DFT-LDA run on orthorhombic Sr₂Ga₃(001) slab in No. 63, 4.3-Å-thick slab finished: D(E) averaged from about 0.2 eV below to about 0.2 eV above EF = 0.509 states/eV per atom
r2SCAN meta-GGA run on trigonal Be₄CdZn₃Te₈ in No. 156, neutral tellurium vacancy (site 6 of 8), 48-atom supercell, referenced to the pure elements finished: E_form = 1.4 eV